Computed values

| Crystal | Space group | Case | Functional | Remark | ω_max(Γ) [cm⁻¹] |
|---|---|---|---|---|---|
| GaAl2AsSb2 | Imm2, no. 44 | at 4.5 GPa | GGA-PBEsol | without LO-TO splitting | 380 |